First-principles data

Formula; Symmetry; Case; Functional; Remark; Result
wurtzite CdS; P63mc; -2.4% biaxial strain in the (0001) plane; Stillinger-Weber (force field); -; "energy relative to the unstrained cell 12.89 meV/atom; mean in-plane stress, positive in tension -3.588 GPa"
Pb5 Si3; R3m, No. 160; -; LAK; doubtful: it includes the strain energy of another functional's geometry; energy of formation 0.4 eV per atom